Computed values

At the r²SCAN+rVV10 level, the (010) CsLi4AlAs2S surface (space group Cmce, orthorhombic) shows a semilocal ionisation energy of 1.14 eV and a semilocal electron affinity of -0.53 eV. At the r²SCAN+rVV10 level, PdPt3Sn4S4 (space group P-1, triclinic) shows a volume of 19.6 Å³/atom. According to r2SCAN meta-GGA, spinel MgRh2O4 (spin polarization neglected) has a density of 6.26 g/cm³ and a cohesive energy of 4.92 eV/atom. At the r²SCAN+U ΔSCF, scaled to measurement level, Ba3HfO5 (space group I4/mcm, tetragonal) (remark: in a strongly distorted host) shows an estimated energy of Ce³⁺'s lowest 4f-5d absorption of 2.97 eV. At the r2SCAN meta-GGA level, Sc2Ni7 (space group R-3m) shows a computed band gap of 0.00 eV. At the r²SCAN+rVV10 level, Li2V7Si4S16 (space group P1, triclinic) shows a density of 3.17 g/cm³, an energy above competing phases of 31 meV/atom and a cohesive energy of 4.78 eV/atom. According to r2SCAN meta-GGA, LiMg2Cu3 (space group P63/mmc) has a density of 4.73 g/cm³, an energy above competing phases of 0 meV/atom, a cohesive energy of 2.88 eV/atom and a states at Fermi level of 0.29 per eV per atom. According to r2SCAN meta-GGA, RaSiO3 (space group C2/c) has a density of 5.48 g/cm³, an energy above competing phases of -11 meV/atom and a cohesive energy of 6.10 eV/atom.